Calculated properties

* LiTaOsPb (F-43m): mBEEF average volume per atom 15.9 Å3/atom